Simulation summary

Calculations on the aqueous conversion of [Mn(C6H5O2)(H2O)4]⁺ (octahedral, sextet, ligand bound by 1 phenolic O and 1 phenolic OH, protonated at coordinated phenolic O) to [Mn(C6H5O2)(H2O)5]⁺ (octahedral, sextet, ligand bound by 1 phenolic O, protonated at phenolic O) (balanced by liquid water; ligand, in any protonation state: catecholate) with ωB97M-V/SMD//B3LYP-D4 with no outer waters (remark: not checked against measurements) yield a standard Gibbs energy change (ΔG°, 25 °C) of 19.3 kJ mol⁻¹.
With LC-ωPBE-D3(BJ)/SMD//B3LYP-D4 with no outer waters, we obtain for the aqueous conversion of [Fe(H3SiO4)2(H2O)4] (octahedral, quintet, ligand bound by 2 O, protonated at O ×6) to [Fe(H3SiO4)2(H2O)3] (trigonal bipyramidal, quintet, ligand bound by 2 O, protonated at O ×6) (balanced by liquid water; ligand, in any protonation state: silicate) (remark: not checked against measurements) a standard Gibbs energy change (ΔG°, 25 °C) of -11.1 kJ mol⁻¹.
Calculations on the aqueous conversion of [Pd(C2H4NO2)2] (square planar, singlet, ligand bound by 2 amine N and 2 carboxyl O) to [Pd(C2H4NO2)2(H2O)] (square planar, singlet, ligand bound by 2 amine N and 1 carboxyl O) (balanced by liquid water; ligand, in any protonation state: glycinate) with PBE0-D3(BJ)/SMD//B3LYP-D4 with no outer waters (remark: not checked against measurements) yield a standard Gibbs energy change (ΔG°, 25 °C) of 33.3 kJ mol⁻¹.
Calculations on the aqueous conversion of [Fe(C4H2O4)(H2O)4]⁺ (octahedral, sextet, ligand bound by 2 carboxyl O) to [Fe(C4H3O4)(OH)(H2O)4]⁺ (octahedral, sextet, ligand bound by 1 carboxyl O, protonated at carboxyl O) (balanced by liquid water; ligand, in any protonation state: maleate) with ωB97M-V/SMD//B3LYP-D4 with 12 explicit outer waters and a learned potential's vibrations (remark: not checked against measurements; unsure by about 10 kJ/mol) yield a standard Gibbs energy change (ΔG°, 25 °C) of 27.0 kJ mol⁻¹.
With PBE0-D3(BJ)/SMD//B3LYP-D4 with no outer waters, we obtain for the aqueous conversion of [WF3(OH)(H2O)2] (octahedral, triplet) to [WF3(OH)(H2O)2] (octahedral, singlet) (remark: not checked against measurements) a standard Gibbs energy change (ΔG°, 25 °C) of 70.1 kJ mol⁻¹.
Calculations on the aqueous conversion of [Hf(C6H5O)(OH)3(H2O)2] (distorted octahedral, singlet, ligand bound by 1 phenolic O) to [Hf(C6H5O)(OH)3(H2O)] (trigonal bipyramidal, singlet, ligand bound by 1 phenolic O) (balanced by liquid water; ligand, in any protonation state: phenolate) with ωB97M-V/SMD//B3LYP-D4 with no outer waters (remark: not checked against measurements) yield a standard Gibbs energy change (ΔG°, 25 °C) of 20.8 kJ mol⁻¹.
With ωB97M-V/SMD//B3LYP-D4 with no outer waters, we obtain for the aqueous conversion of [Bi(NO3)2(H2O)4]⁺ (distorted dodecahedral, singlet, ligand bound by 4 O) to [Bi(NO3)2(H2O)5]⁺ (dodecahedral, singlet, ligand bound by 3 O) (balanced by liquid water; ligand, in any protonation state: nitrate) (remark: not checked against measurements) a standard Gibbs energy change (ΔG°, 25 °C) of 5.1 kJ mol⁻¹.
With ωB97M-V/SMD//B3LYP-D4 with no outer waters, we obtain for the aqueous conversion of [Ce(SO4)(OH)(H2O)7]⁺ (tricapped trigonal prismatic, singlet, ligand bound by 1 sulfuryl O) to [Ce(SO4)(OH)(H2O)6]⁺ (dodecahedral, singlet, ligand bound by 1 sulfuryl O) (balanced by liquid water; ligand, in any protonation state: sulfate) (remark: not checked against measurements) a standard Gibbs energy change (ΔG°, 25 °C) of -12.2 kJ mol⁻¹.
With PBE0-D3(BJ)/SMD//B3LYP-D4 with no outer waters, we obtain for the aqueous conversion of [Zn(C2H2N3)(C2H3N3)(H2O)4]⁺ (octahedral, singlet, ligand bound by 2 ring N, protonated at ring N) to [Zn(C2H2N3)(C2H3N3)(H2O)3]⁺ (trigonal bipyramidal, singlet, ligand bound by 2 ring N, protonated at ring N) (balanced by liquid water; ligand, in any protonation state: 1,2,4-triazole) (remark: not checked against measurements) a standard Gibbs energy change (ΔG°, 25 °C) of -7.6 kJ mol⁻¹.
With LC-ωPBE-D3(BJ)/SMD//B3LYP-D4 with no outer waters, we obtain for the aqueous conversion of [Ge(C6H5O3)(OH)4]⁻ (octahedral, singlet, ligand bound by 1 carbonyl O and 1 phenolic O) to [Ge(C6H5O3)(OH)4]⁻ (trigonal bipyramidal, singlet, ligand bound by 1 phenolic O) (ligand, in any protonation state: maltolate) (remark: not checked against measurements) a standard Gibbs energy change (ΔG°, 25 °C) of 5.2 kJ mol⁻¹.
With PBE0-D3(BJ)/SMD//B3LYP-D4 with no outer waters, we obtain for the aqueous conversion of [Hg(SO4)2(H2O)4]²⁻ (octahedral, singlet, ligand bound by 2 sulfuryl O) to [Hg(SO4)2(H2O)3]²⁻ (square pyramidal, singlet, ligand bound by 2 sulfuryl O) (balanced by liquid water; ligand, in any protonation state: sulfate) (remark: not checked against measurements) a standard Gibbs energy change (ΔG°, 25 °C) of -12.6 kJ mol⁻¹.
With r²SCAN-D4/SMD//B3LYP-D4 with no outer waters, we obtain for the aqueous conversion of [TiF2(OH)(H2O)3] (octahedral, doublet) to [TiF2(OH)(H2O)2] (trigonal bipyramidal, doublet) (liquid water as the balancing species) (remark: not checked against measurements) a standard Gibbs energy change (ΔG°, 25 °C) of 9.7 kJ mol⁻¹.